Calculated properties

K2SrCdNiS4 (Cm) by BEEF-vdW (remark: doubtful: it includes the strain energy of another functional's geometry) → mixing energy relative to K2SrCd2S4 and K2SrNi2S4 in the C2/m structure 41.65 meV per atom